Computed values

According to DFT (r2SCAN), wurtzite Al0.83Sc0.17N containing 8.33 at.% indium relative to total cations (no applied stress, one SQS realization with cell contents Al36Sc8In4N48) (remark: the same calculation in r2SCAN+rVV10 missed its lab check) has an in-plane optical dielectric constant (perpendicular to c) of 4.76 and an electronic contribution-only relative permittivity ε∞,33, 3 ∥ c of 4.99.
At the DFT (PBEsol) level, wurtzite Al0.75Sc0.25N with oxygen substituted on 6.25% of anion sites and a compensating cation-vacancy concentration of 2.08% of cation sites ((0001) layer biaxially strained by -1%, one Al35Sc12N45O3 quasirandom cell, no configurational averaging) (remark: the same calculation in r2SCAN+rVV10 missed its lab check) shows an in-plane optical dielectric constant (perpendicular to c) of 5.04 and an electronic contribution-only relative permittivity ε∞,33, 3 ∥ c of 5.24.
According to DFT (r2SCAN), wurtzite AlN containing 41.7 at.% lutetium relative to total cations (no applied stress, one SQS realization with cell contents Al28Lu20N48) (remark: the same calculation in r2SCAN+rVV10 missed its lab check) has an in-plane optical dielectric constant (perpendicular to c) of 5.15 and an electronic contribution-only relative permittivity ε∞,33, 3 ∥ c of 5.33.
According to r2SCAN+rVV10, wurtzite Al0.75Sc0.25N with Hf on 6.25% of the cation sites and compensating vacancies on 2.08% of the cation sites ((0001) film at -2% biaxial strain, one quasi-random Al32Sc12Hf3N48 cell) (remark: this method missed its lab check) has an in-plane optical dielectric constant (perpendicular to c) of 4.97 and an electronic contribution-only relative permittivity ε∞,33, 3 ∥ c of 5.24.
According to DFT (PBEsol), wurtzite AlN with Zn on 16.7% of the cation sites and Hf on 16.7% of the cation sites ((0001) film at +3% biaxial strain, one quasi-random Al32Zn8Hf8N48 cell) (remark: the same calculation in r2SCAN+rVV10 missed its lab check) has an in-plane optical dielectric constant (perpendicular to c) of 5.60 and an electronic contribution-only relative permittivity ε∞,33, 3 ∥ c of 5.92.
According to DFT (LDA), Al0.67Sc0.33N (wurtzite), Ca content 4.17% and Si content 4.17% of cation sites (no applied stress, one SQS realization with cell contents Al28Sc16Si2Ca2N48) (remark: the same calculation in r2SCAN+rVV10 missed its lab check) has an in-plane optical dielectric constant (perpendicular to c) of 5.43 and an electronic contribution-only relative permittivity ε∞,33, 3 ∥ c of 5.69.
At the r2SCAN+rVV10 level, wurtzite AlN with Mg on 16.7% of the cation sites and Hf on 16.7% of the cation sites (stress-free, one quasi-random Al32Mg8Hf8N48 cell) (remark: this method missed its lab check) shows an in-plane optical dielectric constant (perpendicular to c) of 4.76 and an electronic contribution-only relative permittivity ε∞,33, 3 ∥ c of 5.01.
According to DFT (r2SCAN), GaN (wurtzite), Mg content 4.17% and Zr content 4.17% of cation sites (no applied stress, one SQS realization with cell contents Ga44Mg2Zr2N48) (remark: the same calculation in r2SCAN+rVV10 missed its lab check) has an in-plane optical dielectric constant (perpendicular to c) of 5.46 and an electronic contribution-only relative permittivity ε∞,33, 3 ∥ c of 5.64.
According to r2SCAN+rVV10, wurtzite Al0.67Sc0.33N containing 8.33 at.% yttrium relative to total cations ((0001) layer biaxially strained by +3%, one Al28Sc16Y4N48 quasirandom cell, no configurational averaging) (remark: this method missed its lab check) has an in-plane optical dielectric constant (perpendicular to c) of 5.28 and an electronic contribution-only relative permittivity ε∞,33, 3 ∥ c of 5.58.
According to DFT (r2SCAN), wurtzite AlN with Be on 25% of the cation sites and Ge on 25% of the cation sites (stress-free, one quasi-random Al24Be12Ge12N48 cell) (remark: the same calculation in r2SCAN+rVV10 missed its lab check) has an in-plane optical dielectric constant (perpendicular to c) of 4.62 and an electronic contribution-only relative permittivity ε∞,33, 3 ∥ c of 4.79.
According to r2SCAN+rVV10, wurtzite Al0.83Sc0.17N with Gd on 16.7% of the cation sites (stress-free, one quasi-random Al32Sc8Gd8N48 cell) (remark: this method missed its lab check) has an in-plane optical dielectric constant (perpendicular to c) of 5.22 and an electronic contribution-only relative permittivity ε∞,33, 3 ∥ c of 5.34.
At the DFT (r2SCAN) level, GaN (wurtzite), Zn content 12.5% and Si content 12.5% of cation sites (no applied stress, one SQS realization with cell contents Ga36Zn6Si6N48) (remark: the same calculation in r2SCAN+rVV10 missed its lab check) shows an in-plane optical dielectric constant (perpendicular to c) of 5.34 and an electronic contribution-only relative permittivity ε∞,33, 3 ∥ c of 5.53.
At the DFT (r2SCAN) level, wurtzite Al0.67Sc0.33N containing 16.7 at.% gallium relative to total cations ((0001) layer biaxially strained by 0%, one Al24Sc16Ga8N48 quasirandom cell, no configurational averaging) (remark: the same calculation in r2SCAN+rVV10 missed its lab check) shows an in-plane optical dielectric constant (perpendicular to c) of 5.14 and an electronic contribution-only relative permittivity ε∞,33, 3 ∥ c of 5.37.
At the DFT (LDA) level, wurtzite GaN containing 16.7 at.% boron relative to total cations ((0001) layer biaxially strained by -2%, one Ga40B8N48 quasirandom cell, no configurational averaging) (remark: the same calculation in r2SCAN+rVV10 missed its lab check) shows an in-plane optical dielectric constant (perpendicular to c) of 5.47 and an electronic contribution-only relative permittivity ε∞,33, 3 ∥ c of 5.94.
According to DFT (LDA), La-doped wurtzite AlN with La on 8.33% of cation sites, filling adjacent (0001) planes one after another (σ = 0, Al44La4N48 supercell) (remark: the same calculation in r2SCAN+rVV10 missed its lab check) has an in-plane optical dielectric constant (perpendicular to c) of 5.17 and an electronic contribution-only relative permittivity ε∞,33, 3 ∥ c of 5.14.
At the DFT (PBEsol) level, wurtzite AlN containing 16.7 at.% gadolinium relative to total cations ((0001) layer biaxially strained by +2%, one Al40Gd8N48 quasirandom cell, no configurational averaging) (remark: the same calculation in r2SCAN+rVV10 missed its lab check) shows an in-plane optical dielectric constant (perpendicular to c) of 5.31 and an electronic contribution-only relative permittivity ε∞,33, 3 ∥ c of 5.46.
According to DFT (LDA), AlN (wurtzite), Ca content 8.33% and Hf content 8.33% of cation sites ((0001) layer biaxially strained by +3%, one Al40Ca4Hf4N48 quasirandom cell, no configurational averaging) (remark: the same calculation in r2SCAN+rVV10 missed its lab check) has an in-plane optical dielectric constant (perpendicular to c) of 5.01 and an electronic contribution-only relative permittivity ε∞,33, 3 ∥ c of 5.28.
According to DFT (r2SCAN), wurtzite GaN with Zn on 33.3% of the cation sites and Ta on 16.7% of the cation sites (stress-free, one quasi-random Ga24Zn16Ta8N48 cell) (remark: the same calculation in r2SCAN+rVV10 missed its lab check) has an in-plane optical dielectric constant (perpendicular to c) of 6.22 and an electronic contribution-only relative permittivity ε∞,33, 3 ∥ c of 6.55.
At the DFT (PBEsol) level, wurtzite AlN containing 16.7 at.% yttrium relative to total cations ((0001) layer biaxially strained by 0%, one Al40Y8N48 quasirandom cell, no configurational averaging) (remark: the same calculation in r2SCAN+rVV10 missed its lab check) shows an in-plane optical dielectric constant (perpendicular to c) of 5.14 and an electronic contribution-only relative permittivity ε∞,33, 3 ∥ c of 5.31.
According to DFT (LDA), wurtzite ZnO containing 4.17 at.% cadmium relative to total cations (no applied stress, one SQS realization with cell contents Zn46Cd2O48) (remark: the same calculation in r2SCAN+rVV10 missed its lab check) has an in-plane optical dielectric constant (perpendicular to c) of 5.24 and an electronic contribution-only relative permittivity ε∞,33, 3 ∥ c of 5.28.
According to hybrid DFT (HSE06), Al0.75Sc0.25N (wurtzite), Ca content 8.33% and Ti content 8.33% of cation sites (no applied stress, one SQS realization with cell contents Al28Sc12Ti4Ca4N48) (remark: the same calculation in r2SCAN+rVV10 missed its lab check) has an in-plane optical dielectric constant (perpendicular to c) of 4.94 and an electronic contribution-only relative permittivity ε∞,33, 3 ∥ c of 5.19.
At the DFT (PBEsol) level, wurtzite ZnO with hafnium substituted on 2.08% of cation sites and a compensating cation-vacancy concentration of 2.08% of cation sites (no applied stress, one SQS realization with cell contents Zn46HfO48) (remark: the same calculation in r2SCAN+rVV10 missed its lab check; the gap is narrow, which makes responses unsure) shows an in-plane optical dielectric constant (perpendicular to c) of 5.16 and an electronic contribution-only relative permittivity ε∞,33, 3 ∥ c of 5.15.
At the hybrid DFT (HSE06) level, wurtzite AlN with In on 8.33% of the cation sites and Lu on 8.33% of the cation sites (stress-free, one quasi-random Al40In4Lu4N48 cell) (remark: the same calculation in r2SCAN+rVV10 missed its lab check) shows an in-plane optical dielectric constant (perpendicular to c) of 4.48 and an electronic contribution-only relative permittivity ε∞,33, 3 ∥ c of 4.66.
According to DFT (LDA), wurtzite AlN with Mg on 25% of the cation sites and Si on 25% of the cation sites (stress-free, one quasi-random Al24Mg12Si12N48 cell) (remark: the same calculation in r2SCAN+rVV10 missed its lab check) has an in-plane optical dielectric constant (perpendicular to c) of 4.53 and an electronic contribution-only relative permittivity ε∞,33, 3 ∥ c of 4.73.
At the DFT (LDA) level, wurtzite GaN containing 50 at.% lutetium relative to total cations (no applied stress, one SQS realization with cell contents Ga24Lu24N48) (remark: the same calculation in r2SCAN+rVV10 missed its lab check) shows an in-plane optical dielectric constant (perpendicular to c) of 6.39 and an electronic contribution-only relative permittivity ε∞,33, 3 ∥ c of 6.65.
According to DFT (LDA), hexagonal wurtzite ZnO (+3% biaxial strain in the (0001) plane of the film) (remark: the same calculation in r2SCAN+rVV10 missed its lab check) has an in-plane optical dielectric constant (perpendicular to c) of 5.14 and an electronic contribution-only relative permittivity ε∞,33, 3 ∥ c of 5.05.
According to DFT (LDA), Al0.67Sc0.33N (wurtzite), Ca content 2.08% and Si content 2.08% of cation sites (no applied stress, one SQS realization with cell contents Al30Sc16SiCaN48) (remark: the same calculation in r2SCAN+rVV10 missed its lab check) has an in-plane optical dielectric constant (perpendicular to c) of 5.39 and an electronic contribution-only relative permittivity ε∞,33, 3 ∥ c of 5.68.
At the r2SCAN+rVV10 level, wurtzite Al0.67Sc0.33N containing 4.17 at.% indium relative to total cations (no applied stress, one SQS realization with cell contents Al30Sc16In2N48) (remark: this method missed its lab check) shows an in-plane optical dielectric constant (perpendicular to c) of 5.05 and an electronic contribution-only relative permittivity ε∞,33, 3 ∥ c of 5.31.
According to DFT (r2SCAN), wurtzite Al0.75Sc0.25N with zirconium substituted on 6.25% of cation sites and a compensating cation-vacancy concentration of 2.08% of cation sites ((0001) layer biaxially strained by +3%, one Al32Sc12Zr3N48 quasirandom cell, no configurational averaging) (remark: the same calculation in r2SCAN+rVV10 missed its lab check) has an in-plane optical dielectric constant (perpendicular to c) of 5.08 and an electronic contribution-only relative permittivity ε∞,33, 3 ∥ c of 5.44.
According to DFT (PBEsol), wurtzite Al0.75Sc0.25N containing 16.7 at.% lanthanum relative to total cations (no applied stress, one SQS realization with cell contents Al28Sc12La8N48) (remark: the same calculation in r2SCAN+rVV10 missed its lab check) has an in-plane optical dielectric constant (perpendicular to c) of 6.25 and an electronic contribution-only relative permittivity ε∞,33, 3 ∥ c of 6.39.
According to r2SCAN+rVV10, hexagonal wurtzite GaN (+3% biaxial strain in the (0001) plane of the film) (remark: this method missed its lab check) has an in-plane optical dielectric constant (perpendicular to c) of 5.68 and an electronic contribution-only relative permittivity ε∞,33, 3 ∥ c of 5.61.
According to DFT (PBEsol), GaN (wurtzite), Ca content 8.33% and Si content 8.33% of cation sites (no applied stress, one SQS realization with cell contents Ga40Ca4Si4N48) (remark: the same calculation in r2SCAN+rVV10 missed its lab check) has an in-plane optical dielectric constant (perpendicular to c) of 5.85 and an electronic contribution-only relative permittivity ε∞,33, 3 ∥ c of 6.04.